DFT results

Calculations on the complex formed by Mn substituting for Ga and Ge substituting for Ga in GaN (gallium(III) nitride) (charge 0, spin 5/2, about C1 symmetry, nucleus: Ga with 4 N at 1.91 to 1.96 Å, 3.18 Å from the atom with the most spin, the higher in isotropic coupling's size of 2 such) with DD-PBE0 on HSE06 geometries (remark: the isotropic part lacks core polarization) yield an A_iso(⁶⁹Ga) of 9.47 MHz and an axial hyperfine coupling constant b of ⁶⁹Ga (with A∥ = a + 2b) of 0.65 MHz.

Calculations on Pt on Si's site next to S on Si's site in diamond cubic Si [Fd-3m] (charge +1, spin 1/2, about C1 symmetry, nucleus: Pt with 3 Si at 2.33 to 2.35 Å and 1 S at 2.45 Å, part of the defect and with the most spin) with PBEsol on HSE06 geometries yield a spin-up minus spin-down electron count in the atom's Voronoi cell of 0.156 electrons.

Calculations on decomposition of NiCl2* to NiCl* + Cl* on Ni/Si-terminated NiSi(111) preloaded with 6.9 Cl/nm² (in-plane cell area 1.16 nm²) with optB88-vdW//rev-vdW-DF2 (remark: the same calculation in rev-vdW-DF2 missed its lab check on clean surfaces' barriers; the saddle has no imaginary mode on a rigid slab; the layer rearranges into a higher form than its reference, and a lower one may exist) yield a transition-state energy referenced to the vapor-phase reactant of -1.86 eV and a transition-state destabilization relative to the clean surface, both energies referenced to the gas (positive = less stable) of 1.96 eV.

Calculations on an O atom (bonded to 2 Ga and 1 Zn; 3.24 Å from the defect) at interstitial H (charge -1; as a hydroxyl; nearest metals Ga at 2.4 Å, Zn at 2.5 Å, Zn at 2.5 Å, Ga at 2.6 Å and Ga at 2.7 Å) in a-GaZnO (Ga:Zn = 5:1) with LAK on r²SCAN geometries (remark: such values missed their lab check; a learned potential made the glass; metals trap two of the electrons; includes a lasting rearrangement of the glass) yield a ¹⁷O C_Q of 3.50 MHz.

Calculations on zincblende GaN with 4.17% Fe cation substitution (σ = 0, single SQS configuration, Ga46Fe2N48) with DFT (PBEsol) (remark: not checked against measurements) yield a lattice parameter a of 4.499 Å.

With BEEF-vdW on rev-vdW-DF2 geometries, we obtain for an ordered monolayer of the carboxylic acid C7HF5O2 (R-COOH → RCOO* + ½ H2, R = pentafluorophenyl) on (111) face of bare gold (surface density 2.75 molecules per nm², 1 in each cell) (remark: not checked against measurements; without the herringbone reconstruction) a grafting energy per molecule from the vapour onto the ungrafted surface (favourable when negative) of 0.28 eV and a Φ_bare of 5.37 eV.

Calculations on the reaction Al(C2H5)Br* → AlBr* + C2H5* on Al-terminated D0₂₃-ZrAl3(110) with RPBE//rev-vdW-DF2 (remark: this method puts whole depositions too far uphill) yield an energy of reaction with all species adsorbed separately of 0.32 eV.

With DD-PBE0 on HSE06 geometries, we obtain for the complex formed by an O self-interstitial and an O self-interstitial in cubic yttria [#206] (charge +1, spin 1/2, about C1 symmetry, nucleus: O with 1 O at 1.32 Å and 3 Y at 2.33 to 2.64 Å, 1.32 Å from the atom with the most spin) an isotropic ¹⁷O hyperfine constant A_iso of -31.7 MHz, an A_dip(¹⁷O) (A∥ = A_iso + 2A_dip) of -67.4 MHz, a CQ(¹⁷O) of -15.0 MHz and a spin-up minus spin-down electron count in the atom's Voronoi cell of 0.375 electrons.